Calculated properties

Crystal; Symmetry; Case; Method; DOS near E_F (about ±0.2 eV) [states/eV per atom]; Strain energy E_s [meV atom⁻¹]; Shear stress τ [GPa]
ZrTi3Si3Ge; #6; sheared by +5.4% between the [100] and [010] axes; r2SCAN; 0.370; 11.76; 4.371